YAG (Y3Al5O12) (space group Ia-3d, no. 230), Se_{O} defect
functional: DD-RSH-CAM
minimum Se–Al interatomic distance in charge state 0: 2.20 Å
displacement of Se from the lattice site in charge state 0: 0.31 Å